DFT results

pair of neutral Sr and Hg atoms in vacuum, different orbitals for different spins, lowest state found by scalar-relativistic r2SCAN -> number of excess majority-spin electrons at a distance of 0.35 Å 2, number of excess majority-spin electrons at a distance of 0.4 Å 4, number of excess majority-spin electrons at a distance of 0.45 Å 4, number of excess majority-spin electrons at a distance of 0.5 Å 4, number of excess majority-spin electrons at a distance of 0.6 Å 4, number of excess majority-spin electrons at a distance of 0.7 Å 2
loss of H⁻ from PbH₃ on gas-phase electron attachment to leave neutral PbH₂ by r2SCAN-D4//ωB97X-D3(BJ) (remark: not checked against measurements) -> thermochemical threshold at 0 K 0.76 eV
gas-phase reaction iPr-dad → CH3CH(CH3)NCHCHNH + CH3CHCH2, iPr-dad: 1,4-diisopropyl-1,4-diazabutadiene by PBE0-D3(BJ) (remark: not checked against measurements) -> Δ_rH(298 K) 104.2 kJ mol⁻¹, entropy of reaction at 298 K and 1 bar 188 J/(mol K)
In₂O₃ (amorphous), In atom (bonded to 6 O; 3.40 Å from the defect) at interstitial H (charge -1; as a hydroxyl; nearest metals In at 2.2 Å, In at 2.4 Å, In at 2.5 Å, In at 3.0 Å and In at 3.4 Å) by DFT-r2SCAN (remark: such values missed their lab check, which had only other elements; a learned potential made the glass; it may ionize in a larger cell; metals trap two of the electrons, and in HSE06 such forms are almost never as stable as charge +1) -> ¹¹⁵In quadrupolar coupling constant C_Q -192 MHz, asymmetry η_Q of the quadrupole coupling tensor 0.51